When tetragonal KHg4BiAs2 in P4mm is calculated with hybrid DFT (HSE06) (remark: doubtful: it includes the strain energy of another functional's geometry), the ΔE_mix vs. P4/mmm KHg4Bi3 and P4/mmm KHg4As3 is 28.36 meV/atom.